DFT results

NbVMn2 (Fm-3m)
functional: DFT-r2SCAN
nearest neighbours (Nb–Mn): 2.65 Å
nearest neighbours (V–Mn): 2.65 Å

C6H6O2S (P21/c)
functional: r²SCAN+rVV10
elastic constant (C44): 5.5 GPa
elastic constant (C55): 6.9 GPa
elastic constant (C66): 13.7 GPa
elastic constant (C15): -1.0 GPa
elastic constant (C25): -2.5 GPa
elastic constant (C35): 0.5 GPa

Ag2 Ba1 Eu1 F2 S2 (P4mm)
functional: DFT-r2SCAN
mean Bader charge (Ag): 0.29 e
mean Bader charge (Ba): 1.58 e
mean Bader charge (Eu): 1.66 e
mean Bader charge (S): -1.06 e
mean Bader charge (F): -0.85 e

Li4 Mn3 S8 V1 (R-3m)
functional: DFT-HSE06
computed band gap: 0.00 eV